DFT results

According to PET-OMAD-S (machine-learned potential), In5AlP4Sb2 (space group P3m1) has a C44 of 20.50 GPa, a Poisson's ratio (Voigt–Reuss–Hill average) of 0.315, a calculated Vickers hardness (empirical relation) of 3.575 GPa, a longitudinal sound velocity vl (polycrystalline) of 4.226 km/s, a transverse wave speed cT in a polycrystalline solid of 2.195 km/s and an elastic-constant Debye temperature TD of 243.0 K.
At the PET-OMAD-S+D3(BJ) (machine-learned potential) level, In4GeSb2Te (space group I-42m, #121) shows a C44 of 23.08 GPa, a Poisson's ratio (Voigt–Reuss–Hill average) of 0.338, a longitudinal sound velocity vl (polycrystalline) of 3.421 km/s, a transverse wave speed cT in a polycrystalline solid of 1.693 km/s and an elastic-constant Debye temperature TD of 177.9 K.
According to MACE-MPA-0 (machine-learned potential), Mg2CdCu4O7 (space group R3m) has a C44 of 15.07 GPa, a Poisson's ratio (Voigt–Reuss–Hill average) of 0.409, a longitudinal sound velocity vl (polycrystalline) of 5.400 km/s, a transverse wave speed cT in a polycrystalline solid of 2.114 km/s and an elastic-constant Debye temperature TD of 307.6 K.
At the PET-OMat-S (machine-learned potential) level, Ta2Mn4GeSi (space group P4/mmm, #123) shows a C44 of 78.29 GPa, a Poisson's ratio (Voigt–Reuss–Hill average) of 0.315, a longitudinal sound velocity vl (polycrystalline) of 5.671 km/s, a transverse wave speed cT in a polycrystalline solid of 2.945 km/s and an elastic-constant Debye temperature TD of 415.6 K.
At the Stillinger-Weber (force field) level, Cd3Zn5S6Te2 (space group P3m1, #156) shows a C44 of 30.06 GPa, a Poisson's ratio (Voigt–Reuss–Hill average) of 0.310, a longitudinal sound velocity vl (polycrystalline) of 5.309 km/s, a transverse wave speed cT in a polycrystalline solid of 2.787 km/s and an elastic-constant Debye temperature TD of 322.6 K.
At the MACE-MPA-0 (machine-learned potential) level, Ta6FeBi2 (space group P-62m) shows a C44 of 84.25 GPa, a Poisson's ratio (Voigt–Reuss–Hill average) of 0.359, a longitudinal sound velocity vl (polycrystalline) of 4.018 km/s, a transverse wave speed cT in a polycrystalline solid of 1.885 km/s and an elastic-constant Debye temperature TD of 238.4 K.
According to SevenNet-0 (machine-learned potential), LiGaSe2 (space group P-4m2, #115) has a C44 of 17.85 GPa, a Poisson's ratio (Voigt–Reuss–Hill average) of 0.299, a longitudinal sound velocity vl (polycrystalline) of 3.676 km/s, a transverse wave speed cT in a polycrystalline solid of 1.967 km/s and an elastic-constant Debye temperature TD of 226.7 K.
At the MACE-MPA-0 (machine-learned potential) level, Zr3Ni3Ge2Si (space group P-62m, #189) shows a C44 of 123.5 GPa, a Poisson's ratio (Voigt–Reuss–Hill average) of 0.288, a longitudinal sound velocity vl (polycrystalline) of 6.041 km/s, a transverse wave speed cT in a polycrystalline solid of 3.296 km/s and an elastic-constant Debye temperature TD of 438.2 K.
At the MACE-MPA-0 (machine-learned potential) level, NbCu2 (space group P6/mmm, #191) shows a C44 of 35.48 GPa, a Poisson's ratio (Voigt–Reuss–Hill average) of 0.351, a longitudinal sound velocity vl (polycrystalline) of 5.474 km/s, a transverse wave speed cT in a polycrystalline solid of 2.622 km/s and an elastic-constant Debye temperature TD of 364.2 K.
At the PET-OMat-S (machine-learned potential) level, Al5PtNi2 (space group I4/mmm, #139) shows a C44 of 50.32 GPa, a Poisson's ratio (Voigt–Reuss–Hill average) of 0.339, a longitudinal sound velocity vl (polycrystalline) of 5.554 km/s, a transverse wave speed cT in a polycrystalline solid of 2.741 km/s and an elastic-constant Debye temperature TD of 384.1 K.
According to SevenNet-0 (machine-learned potential), Mg2AgO6I (space group R3, #146) (R3 configuration, 88% heteroatomic pairs) has a C44 of 19.31 GPa, a highest phonon frequency at q = 0 for the cell used in the calculation of 635.6 1/cm, an energy relative to the R3 ordering with 100% unlike pairs of 14.05 meV atom⁻¹, a Poisson's ratio (Voigt–Reuss–Hill average) of 0.347, a longitudinal sound velocity vl (polycrystalline) of 5.287 km/s and a transverse wave speed cT in a polycrystalline solid of 2.562 km/s.
At the PET-MAD-S 1.6 (machine-learned potential) level, Al4NP2As (space group P3m1, #156) shows a C44 of 45.87 GPa, a Poisson's ratio (Voigt–Reuss–Hill average) of 0.288, a calculated Vickers hardness (empirical relation) of 6.879 GPa, a longitudinal sound velocity vl (polycrystalline) of 7.233 km/s, a transverse wave speed cT in a polycrystalline solid of 3.946 km/s and an elastic-constant Debye temperature TD of 496.7 K.
At the PET-OMAD-S (machine-learned potential) level, LaPt2Ga2 (space group P4/nmm) shows a C44 of 38.90 GPa, a Poisson's ratio (Voigt–Reuss–Hill average) of 0.428, a longitudinal sound velocity vl (polycrystalline) of 3.526 km/s, a transverse wave speed cT in a polycrystalline solid of 1.252 km/s and an elastic-constant Debye temperature TD of 158.8 K.
At the DFT-PBEsol level, MgSb2O6 (space group P-421m, #113) shows a C44 of 75.43 GPa, a Poisson's ratio (Voigt–Reuss–Hill average) of 0.288, a longitudinal sound velocity vl (polycrystalline) of 6.788 km/s, a transverse wave speed cT in a polycrystalline solid of 3.706 km/s and an elastic-constant Debye temperature TD of 542.6 K.
At the PET-OMat-S (machine-learned potential) level, LaRuCoSi2 (space group I-4m2, #119) shows a C44 of 84.14 GPa, a Poisson's ratio (Voigt–Reuss–Hill average) of 0.244, a longitudinal sound velocity vl (polycrystalline) of 5.646 km/s, a transverse wave speed cT in a polycrystalline solid of 3.286 km/s and an elastic-constant Debye temperature TD of 421.5 K.
According to PET-OMat-S (machine-learned potential), Sc3Ni2Cd (space group P4/mmm, #123) has a C44 of 47.22 GPa, a Poisson's ratio (Voigt–Reuss–Hill average) of 0.301, a longitudinal sound velocity vl (polycrystalline) of 4.951 km/s, a transverse wave speed cT in a polycrystalline solid of 2.639 km/s and an elastic-constant Debye temperature TD of 334.9 K.
At the DFT-PBEsol level, Ta5Mn4Rh (space group P4/mmm, #123) shows a C44 of 80.75 GPa, a Poisson's ratio (Voigt–Reuss–Hill average) of 0.338, a longitudinal sound velocity vl (polycrystalline) of 5.150 km/s, a transverse wave speed cT in a polycrystalline solid of 2.546 km/s and an elastic-constant Debye temperature TD of 351.1 K.
At the PET-OMat-S+D3(BJ) (machine-learned potential) level, Ba3As2P (space group P-62m, #189) shows a C44 of 23.98 GPa, a Poisson's ratio (Voigt–Reuss–Hill average) of 0.309, a longitudinal sound velocity vl (polycrystalline) of 3.467 km/s, a transverse wave speed cT in a polycrystalline solid of 1.822 km/s and an elastic-constant Debye temperature TD of 186.5 K.
At the DFT-PBEsol level, Ga6P3AsSb2 (space group P3m1) shows a C44 of 35.21 GPa, a Poisson's ratio (Voigt–Reuss–Hill average) of 0.248, a calculated Vickers hardness (empirical relation) of 6.109 GPa, a longitudinal sound velocity vl (polycrystalline) of 4.945 km/s, a transverse wave speed cT in a polycrystalline solid of 2.863 km/s and an elastic-constant Debye temperature TD of 331.4 K.
At the SevenNet-0 (machine-learned potential) level, Gd3O2F4 (space group I4/mmm, #139) shows a C44 of 47.10 GPa, a Poisson's ratio (Voigt–Reuss–Hill average) of 0.282, a longitudinal sound velocity vl (polycrystalline) of 4.235 km/s, a transverse wave speed cT in a polycrystalline solid of 2.335 km/s and an elastic-constant Debye temperature TD of 327.1 K.
At the DFT-PBEsol level, TaCo (space group P4/mmm) (on the lattice of TaPd) shows a C44 of 41.52 GPa and a maximum atom-resolved spin moment of 0.034 Bohr magnetons.
According to MACE-MPA-0 (machine-learned potential), InGa6N7 (space group R3m, #160) has a C44 of 71.73 GPa, a Poisson's ratio (Voigt–Reuss–Hill average) of 0.253, a calculated Vickers hardness (empirical relation) of 13.22 GPa, a longitudinal sound velocity vl (polycrystalline) of 6.582 km/s, a transverse wave speed cT in a polycrystalline solid of 3.784 km/s and an elastic-constant Debye temperature TD of 542.8 K.
According to PET-OMat-S (machine-learned potential), Ta2WGe2 (space group P4/mbm) has a C44 of 103.1 GPa, a Poisson's ratio (Voigt–Reuss–Hill average) of 0.320, a longitudinal sound velocity vl (polycrystalline) of 4.609 km/s, a transverse wave speed cT in a polycrystalline solid of 2.374 km/s and an elastic-constant Debye temperature TD of 311.5 K.
At the PET-OMat-S (machine-learned potential) level, HfCr4In3 (space group P4/mmm, #123) shows a C44 of 74.21 GPa, a Poisson's ratio (Voigt–Reuss–Hill average) of 0.241, a longitudinal sound velocity vl (polycrystalline) of 3.919 km/s, a transverse wave speed cT in a polycrystalline solid of 2.288 km/s and an elastic-constant Debye temperature TD of 290.1 K.